Calculated properties

When interstitial O near the a-La2O3/a-SiO2 interface (a-La2O3 side, 3.3 Å from interface 1, nearest neighbors 3 La and 1 O (q = 0), 4 La (q = -2)) is calculated with HSE06 hybrid DFT (remark: one site in one model; shallow levels aren't counted; the defect moves or rebonds away from this site), the stable charge with the Fermi level at the VBM of amorphous La2O3 is 0.00 e and the stable charge with the Fermi level at the CBM of amorphous La2O3 is -2 e.
We ran DFT (PBEsol) on diffusion of the pair of substitutional S and a vacancy on Si sites along the coincidence interface of tetragonal WSi2(110) with N-terminated TiN(111) (lattices matched 4:9 by surface cells, in-plane rotation 0.2°, TiN lattice strained to fit by 1.2% and 0.4%) (remark: the same calculation in r2SCAN missed its lab check; an idealized interface) and found that its migration barrier (along [-111]) is 2.21 eV, its migration barrier (in the plane, perpendicular to [-111]) is 2.21 eV, its migration barrier in the easiest direction minus the bulk's is 0.99 eV and its migration barrier in the easiest direction minus the bulk's, plus the segregation energy is -0.59 eV.
We ran r2SCAN+rVV10 on the removal of one surface atom as GaCl3(g) on initially clean GaAs(110) with 8.9 adsorbed HCl molecules per nm² (periodic surface cell, 1.35 nm² in area) (remark: not checked against measurements; a rebuilt layer, which a real surface needn't reach; an upper bound) and found that its removal energy (at the easiest site found, with any ligands taken from the surface) is 0.99 eV.
When the Sn–vacancy complex (Sn_{In}–V_{Ga}) in CuAu-I ordered In0.5Ga0.5As (q = -2, mostly random alloy modeled by alternating In/Ga (001) layers) is calculated with r2SCAN meta-GGA, the Bader charge of Ga (mean over 2 atoms 5.4 Å from the defect's centre) is 0.64 e and the Bader charge of In (one atom 6.1 Å from the defect's centre) is 0.68 e.
We ran LAK on r2SCAN geometries on an O atom (bonded to 3 In; 3.13 Å from the defect) at an O vacancy holding one H (charge -1; as H on metal; the missing O was bonded to 3 In; nearest metals In at 1.7 Å, In at 1.9 Å, In at 2.2 Å, In at 3.3 Å and In at 3.7 Å) in amorphous In2O3 (a-In2O3) (remark: such values missed their lab check; a learned potential made the glass; the structure isn't a minimum in HSE06; it may ionize in a larger cell; metals trap two of the electrons, and in HSE06 such forms are almost never as stable as charge +1) and found that its quadrupole coupling C_Q of ¹⁷O is 4.43 MHz.
We ran HSE06 on r2SCAN geometries on an O atom (bonded to 2 Ga and 1 Zn; to 1 In, 2 Ga and 1 Zn without the defect; 2.84 Å from the defect) at interstitial H (charge +1; as a hydroxyl; nearest metals Ga at 2.5 Å, Zn at 2.5 Å, Zn at 2.6 Å, In at 2.8 Å and Ga at 3.0 Å) in a-In–Ga–Zn–O with cation ratio In:Ga:Zn = 1:2:1 (remark: such values missed their lab check; a learned potential made the glass) and found that its quadrupole coupling C_Q of ¹⁷O is 4.19 MHz.
We ran HISS + one-dimensional multiphonon theory with HSE06 coupling on Mn substituting for B in c-BAs (total magnetization (μB): 3 for q = +1, 4 for q = 0) (remark: may be a broken-symmetry spin state; the carrier changes its orbital on the way; such values missed their lab check badly, and real capture can be far faster) and found that its direct multiphonon capture cross-section at 300 K (hole capture at charge 0) is 3.2e-14 cm².
When Ru (Fm-3m) (in compression along [100], other stresses relaxed) is calculated with r2SCAN meta-GGA (remark: not checked against measurements; run without spin, though a magnetic state lies lower at the highest stress; approximate; only a few wavevectors were tested), the true stress at the first instability (by a soft phonon) is 33.7 GPa and the engineering compressive strain at the first instability is 8.3 %.
We ran PBEsol ΔSCF on r2SCAN+rVV10 geometries on a surface Pt atom (bonded to H and 9 Pt; level with the adsorbate-free surface's top heavy atom; one of 4 alike) beside reacted SiH2Cl2 (split into Cl2Si (on Pt) and 2 × H (on Pt)) on bare Pt(111) (coverage 0.94 per nm²) (remark: its lab check passed, but had no case like this; other products may be lower) and found that its core-level Pt 4f7/2 binding energy (from the Fermi level, calibrated to one measured line) is 70.84 eV and its core-level Pt 4f7/2 binding-energy shift (relative to the substrate's own line) is -0.22 eV.
We ran r2SCAN meta-GGA on an O atom (bonded to 2 In and 1 Ga; 3.15 Å from the defect) at an O vacancy (charge +2; the missing O was bonded to 1 Ga and 2 Zn; nearest metals Zn at 2.2 Å, Ga at 2.7 Å, Zn at 2.8 Å, Zn at 3.0 Å and Ga at 3.5 Å) in amorphous InGaZnO4 quenched at 3 K/ps (remark: not checked against measurements; a learned potential made the glass; includes a lasting rearrangement of the glass; without the cell's charged background, about 0.2 eV higher per unit of positive charge; with the core hole its sign may differ) and found that its initial-state O 1s binding-energy shift (relative to its element's mean in the defect-free film) is 0.57 eV and its initial-state O 1s binding-energy shift (relative to the same atom without the defect) is 0.66 eV.
When the gas-phase dissociative ionization e⁻ + Hf(NMe2)3(OSiH3) → Hf(NMe2)3⁺ + SiH3O + 2 e⁻ is calculated with B2GP-PLYP-D3(BJ)//ωB97X-D3(BJ) (remark: not checked against measurements), the thermochemical threshold energy at 0 K is 11.48 eV.
When V_Ga near the interface of pseudomorphic In0.5Ga0.5As on InP(001) (8.1 Å from the interface 1 plane, in In0.5Ga0.5As, coordinated to 4 As) is calculated with TASK (remark: one site in one model; the defect moves or rebonds away from this site; a broken-symmetry spin state; the same calculation in HSE06 missed its lab check), the effective correlation energy U (charge -1) is -0.06 eV.
When the band of the O-H stretch of weakly hydrogen-bonded OH bonded to Si (2 modes per cell) at the reacting site before the step O-Ru(C5H5)* + HCOOH → O-Ru(O2CH)* + CpH (earlier: RuCp2 binds at O-H and loses Cp as CpH) on alpha-cristobalite SiO2 (101) surface carrying 4.9 × 10¹⁴ single silanols/cm² (computational cell 1.6 nm² in area) is calculated with DFT (PBEsol) (remark: such values missed their lab check in r2SCAN+rVV10), the harmonic wavenumber (intensity-weighted mean) is 3482 cm-1.
When the reaction BH3* → BH2* + H* on Ir(211) precovered with 3.7 B per nm² (1.09 nm² cell) is calculated with r2SCAN+rVV10//rev-vdW-DF2 (remark: the same calculation in rev-vdW-DF2 missed its lab check on clean surfaces' barriers; no saddle was found on the path; the top lies below the separated reactants or products), the energy of the proposed path's top relative to the gas-phase reactant is -3.27 eV.
When an ordered monolayer of the silanetriol C11H26O4Si (O-H* + R-Si(OH)3 → O-Si(OH)2R* + H2O, R = 11-hydroxyundecyl) on 4H-SiC(0001), with one OH on each top Si atom (3.49 molecules per nm², 2 per cell) is calculated with rev-vdW-DF2 (remark: this kind of calculation missed its lab check; on the hexagonally stacked one of this polytype's two terraces; such changes were mostly too negative; the silanes aren't cross-linked; the uncoated slab has two close forms, which differ in work function), the change in work function on coating (the step in the vacuum level, with no band bending) is 1.35 eV.
We ran RPBE ΔSCF on r2SCAN+rVV10 geometries on a Si atom (bonded to 2 Cl, and to 2 Si and 2 Ti of the surface) of intact adsorbed SiCl2 on bare C54-TiSi2(001) (coverage 0.64 per nm²) (remark: its lab check passed, but had no case like this; the thin slab distorts; the surface is metastable, as it has a lower form; at best metastable, as a reacted form is lower) and found that its core-level Si 2p3/2 binding energy (from the Fermi level, calibrated to one measured line) is 100.46 eV and its core-level Si 2p3/2 binding-energy shift (relative to the substrate's own line) is 1.38 eV.
We ran r2SCAN meta-GGA on the H-O pair (interstitial H and interstitial O) in cubic Co (Fm-3m, #225) (108-site supercell, H–O distance 5.00 Å, no shared host neighbors, H coordinated by 6 Co and O by 6 Co) (remark: not checked against measurements; r2SCAN overstates cobalt's moment) and found that its binding energy (positive if they attract) is -0.010 eV.
When an O atom (bonded to 3 Ga; 3.50 Å from the defect) at an O vacancy with one H 3.0 Å away (charge -1; as H on metal; the missing O was bonded to 3 Ga; the metals nearest to the vacant site are Ga at 1.0 Å, Ga at 1.8 Å, Ga at 2.5 Å, Ga at 3.0 Å and Ga at 3.2 Å) in amorphous Ga2O3 (a-Ga2O3) is calculated with r2SCAN meta-GGA (remark: such values missed their lab check; a learned potential made the glass; metals trap two of the electrons; includes a lasting rearrangement of the glass), the quadrupole coupling C_Q of ¹⁷O is 6.48 MHz and the field-gradient asymmetry η is 0.15.
We ran harmonic transition-state theory on optB88-vdW//rev-vdW-DF2 on the reaction CuI* → Cu* + I* on Al-terminated θ-CuAl2(001) precovered with 6.8 I per nm² (slab area 1.46 × 10⁻¹⁴ cm² per cell) (remark: the same calculation in rev-vdW-DF2 missed its lab check on clean surfaces' barriers; the surface itself rearranges; an adsorbed atom has sunk below the surface; an adsorbed state may be short-lived; the saddle has no imaginary mode on a rigid slab; the saddle is mainly another motion than the bond's breaking; may be too fast, as any rise to the separated fragments isn't counted; a reactant or product has no intact minimum) and found that its log10 of the backward rate constant in s⁻¹ (300 °C, per site at unit coverages) is 9.2.
When the N–N complex (N_{O}–N_{O}) in ordered Hf0.5Zr0.5O2 (Pc, #7) (polar orthorhombic phase, Hf and Zr in alternate (001) planes, charge +1, spin 1/2, on the O site with 1 Hf and 2 Zr at a mean 2.11 Å and the O site with 1 Hf and 2 Zr at a mean 2.11 Å, about C1 symmetry, nucleus: Hf with 6 O at 2.04 to 2.25 Å and 1 N at 2.34 Å, 3.18 Å from the atom with the most spin) is calculated with DD-PBE0 on HSE06 geometries (remark: the isotropic part lacks core polarization), the isotropic ¹⁷⁷Hf hyperfine coupling a is 82.0 MHz and the axial ¹⁷⁷Hf hyperfine coupling b (A∥ = a + 2b) is 5.76 MHz.
When the splitting of the Ge-Ge bond by aqueous F⁻ in the Ge(GeH3)(OH)2-GeH3 cluster representing germanium (6 additional explicit water molecules, 1 M etchant, direct pathway without an adduct, not the lowest path found) is calculated with ωB97M-V/C-PCM//B3LYP-D4 (remark: this method missed its lab check; ωB97M-V's barriers for Ge and SiGe are far above those from measured etch rates), the Gibbs energy barrier at 25 °C (largest rise from the reactants or any minimum reached first) is 98.1 kJ/mol.
When the reaction WCl5(g) + 5/2 HCOOH(g) → W(s) + 5/2 CO2(g) + 5 HCl(g) is calculated with rev-vdW-DF2 (remark: this method missed its lab check, putting depositions too far uphill), the electronic reaction energy is 0.74 eV, the reaction free energy with each gas at 1 bar (200 °C) is -2.04 eV, the reaction free energy with each gas at 1 bar (300 °C) is -2.53 eV and the reaction free energy with each gas at 1 bar (400 °C) is -3.01 eV.
When an O atom (bonded to C) of intact adsorbed CO on buckled-dimer Si0.5Ge0.5(100)p(2×2) surface without adsorbates (adsorbed at an areal density of 0.82/nm²) is calculated with PBEsol ΔSCF on r2SCAN+rVV10 geometries (remark: not checked against measurements; one random arrangement of the alloy; less sure, as electrons probably drifted into a level that the hole pulls down), the core-level O 1s binding-energy shift (relative to O bonded to C in gaseous CO) is -4.66 eV.
When a recoiling S atom in WS2 (2H polytype, bonded to 3 W, 150-atom cell at 0 K, at r2SCAN+rVV10's lattice, kicked along [-0.11 -0.89 1 -0.55], 104° from pointing at a bonded neighbour, on a line that passes 1.1 Å from the S atom 4.7 Å ahead) is calculated with r2SCAN molecular dynamics, the greatest kinetic energy of any other atom (after a recoil of 6.91 eV) is 1.2 eV, the greatest kinetic energy of any other atom (after a recoil of 8.29 eV) is 1.3 eV, the greatest kinetic energy of any other atom (after a recoil of 9.95 eV) is 0.7 eV, the greatest kinetic energy of any other atom (after a recoil of 11.9 eV) is 1.0 eV, the greatest kinetic energy of any other atom (after a recoil of 14.3 eV) is 0.8 eV and the greatest kinetic energy of any other atom (after a recoil of 15.7 eV) is 2.1 eV.
We ran TASK on r2SCAN geometries on Zn-doped Si (Fd-3m, 3.12 at.% substitutional Zn, 1.5×10²¹ cm⁻³) (non-SOC calculation, ordered array of neutral impurities, host at its undoped r2SCAN lattice constants) (remark: the same calculation in HSE06 missed its lab check) and found that its optical effective mass (undoped host with as many holes in rigid bands) is 0.402 m_e and its unscreened plasma energy (undoped host with as many holes in rigid bands) is 3.26 eV.
When rhombohedral InGaZnO4 (R3m) with Se substituting for 11.1% of the Ga (1.4×10²¹ dopants per cm³) (crystalline, Ga and Zn in distinct layers, ordered neutral dopants, lattice constants fixed at pristine r2SCAN values, dopant site symmetry m, SOC neglected) is calculated with TASK on r2SCAN geometries (remark: not checked against measurements; another form is close in energy, and other methods may prefer it), the theoretical mean energy of the majority-spin Se p level in the gap (above the valence band edge) is 0.91 eV, the theoretical bottom of the majority-spin Se p level in the gap (above the valence band edge) is 0.86 eV, the theoretical top of the majority-spin Se p level in the gap (above the valence band edge) is 0.93 eV, the filling of the majority-spin Se p level in the gap is 100 % and the share on Se of the majority-spin Se p level in the gap is 44 %.
When Ca substituting for Al in alpha-Al2O3 (R-3c, #167) (charge +2, spin 3/2, about C3 symmetry, nucleus: O with 4 Al at 1.88 to 2.13 Å and 1 O at 2.14 Å, with the most spin, mean of 3 alike) is calculated with HSE06 hybrid DFT (remark: the ground state is unsure), the net p spin on the atom (in its PAW sphere) is 0.403 electrons.
When dissolved Pd in cubic PtAl2 (Fm-3m, #225) (element-rich limits at μ_i = μ_i(pure element) or where a vacancy formation energy reaches zero, other compounds neglected) is calculated with RPBE on r2SCAN geometries (remark: the same calculation in r2SCAN missed its lab check), the equilibrium activation energy of diffusion by Al vacancies, from its most stable site (Pt-rich) is 1.56 eV and the equilibrium activation energy of diffusion by Al vacancies, from its most stable site (Al-rich) is 5.54 eV.
We ran optB86b-vdW on r2SCAN geometries on interstitial Re in cubic NbC (Fm-3m, #225) (remark: not checked against measurements) and found that its solution energy (against bulk Re) is 9.26 eV.
When SiH3SiHSiH3 adsorbed on Ni-terminated δ-Ni2Si(100) (axes b < a < c) precovered with 5.7 CO per nm² (1.05 nm² cell) is calculated with rev-vdW-DF2 (remark: this method missed its lab check on clean surfaces; the layer rearranges into a higher form than its reference, and a lower one may exist; an adsorbate has partly split), the formation energy (against SiH4(g) and H2(g)) is -1.67 eV.
When an extra C atom in amorphous W4N (in one cell, at the most stable site, with nearby atoms W 2.14, W 2.14, W 2.17, W 2.26, W 2.29, W 2.42, W 2.43 Å away) is calculated with r2SCAN meta-GGA (remark: a learned potential made the glass), the vibrational frequency of C in the fixed host (lowest of three modes) is 416 cm⁻¹, the vibrational frequency of C in the fixed host (middle of three modes) is 594 cm⁻¹ and the vibrational frequency of C in the fixed host (highest of three modes) is 635 cm⁻¹.
When gaseous MoCl5(OSiMe3) (name: pentachloro(trimethylsiloxo)molybdenum) is calculated with binary-encounter-Bethe (BEB) theory on Hartree-Fock orbitals with an ωB97M-V threshold (remark: not checked against measurements), the total electron-impact ionization cross section at 12 eV is 0.709 Å², the total electron-impact ionization cross section at 15 eV is 3.48 Å², the total electron-impact ionization cross section at 20 eV is 10.8 Å², the total electron-impact ionization cross section at 30 eV is 21.2 Å², the total electron-impact ionization cross section at 50 eV is 29.8 Å² and the total electron-impact ionization cross section at 70 eV is 31.6 Å².